According to PET-OMAD-S+D3(BJ) (machine-learned potential), neutral antisite Se on the Bi sublattice (Se$_{\mathrm{Bi}}$) (site 6 of 6) in Bi$_3$Te$_2$Se (P3m1, #156) (36-atom simulation cell, with respect to the elemental phases) has an E$_f$ of -0.22 eV.
At the PET-MAD-S 1.6 (machine-learned potential) level, a neutral N-site vacancy (V$_{\mathrm{N}}$) in Zr$_2$CN (R$\bar{3}$m, #166) (28-atom simulation cell, with respect to the elemental phases) shows an E$_f$ of 3.46 eV.
At the LDA level, a neutral Ti vacancy in TiTaSi4 (Amm2) (30-atom cell, from the pure elements) (remark: doubtful: it includes the strain energy of another functional's geometry) shows an E$_f$ of 2.37 eV.
According to MACE-MPA-0+D3(BJ) (machine-learned potential), a neutral Sc-site vacancy (V$_{\mathrm{Sc}}$) (site 2 of 2) in In$_2$Sc$_3$N$_5$ (R$\bar{3}$m, #166) (30-atom simulation cell, with respect to the elemental phases) has an E$_f$ of 7.00 eV.
According to MACE-MPA-0 (machine-learned potential), a neutral As vacancy (next to 1 Ga and 3 In) in InGaAs2 (R3m) (32-atom cell, from the pure elements) has an E$_f$ of 1.58 eV.
According to PET-OMAD-S (machine-learned potential), a neutral B-site vacancy (V$_{\mathrm{B}}$) (site 2 of 2) in NbTaTi$_2$B$_8$ (Pmmm, #47) (24-atom simulation cell, with respect to the elemental phases) has an E$_f$ of 1.74 eV.
At the SevenNet-0 (machine-learned potential) level, neutral antisite Bi on the Ge sublattice (Bi$_{\mathrm{Ge}}$) in GeBi$_2$Te$_4$ (R$\bar{3}$m, #166) (28-atom simulation cell, with respect to the elemental phases) (remark: doubtful: it includes the strain energy of another functional's geometry) shows an E$_f$ of -0.07 eV.
According to GGA-PBEsol, a neutral native Nb interstitial (Nb$_{\mathrm{i}}$) in Nb (I4/mmm, #139) (in-plane strain: +1.5% biaxial, plane: (001), cell size: 32 atoms, μ$_i$ = μ$_i$(pure element)) has an E$_f$ of 4.79 eV.
At the MACE-MPA-0 (machine-learned potential) level, a neutral Sn-site vacancy (V$_{\mathrm{Sn}}$) in SnSi$_3$Ge$_4$ (Cm, #8) (32-atom simulation cell, with respect to the elemental phases) shows an E$_f$ of 1.59 eV.
According to LDA, a neutral As-site vacancy (V$_{\mathrm{As}}$) (site 2 of 5) in Al$_5$GaPAs$_5$ (Pm, #6) (24-atom simulation cell, with respect to the elemental phases) (remark: doubtful: it includes the strain energy of another functional's geometry) has an E$_f$ of 4.12 eV.
At the GGA-PBEsol level, a neutral Ag-on-Li antisite (next to 4 Al and 4 Li) in Li2AgAl (F-43m) (32-atom cell, from the pure elements) (remark: doubtful) shows an E$_f$ of -0.05 eV.
At the r²SCAN level, a neutral Zn vacancy (site 3 of 4) in MgZn4O5 (Cm) (30-atom cell, from the pure elements) shows an E$_f$ of 6.26 eV.